First-principles data

a-InGaZnO₄ model prepared by cooling at 270 K/ps, Zn atom (bonded to 5 O; 3.73 Å from the defect) at an O vacancy (charge 0; the missing O was bonded to 1 In and 2 Ga; nearest metals Ga at 1.7 Å, In at 2.0 Å, Ga at 2.1 Å, Ga at 3.0 Å and Zn at 3.3 Å)
functional: r2SCAN
remark: such values missed their lab check; a learned potential made the glass
⁶⁷Zn quadrupolar coupling constant C_Q: 26.3 MHz
EFG asymmetry parameter η: 0.71

amorphous In-Zn-O with In:Zn = 1:2, Zn atom (bonded to 4 O; 2.96 Å from the defect) at an O vacancy holding two H (charge +2; as one H on metal and a hydroxyl; the missing O was bonded to 2 In and 2 Zn; nearest metals Zn at 1.9 Å, In at 2.0 Å, In at 2.3 Å, Zn at 3.0 Å and Zn at 3.5 Å)
functional: LAK on r²SCAN geometries
remark: such values missed their lab check; a learned potential made the glass; the sign means little, as η is near 1
⁶⁷Zn quadrupolar coupling constant C_Q: -26.4 MHz